First-principles data

Crystal & Space group & Functional & Cell volume per atom [A^3/atom] \\
\hline
BaSrTi2O6 & Imm2 & BLYP & 13.4 \\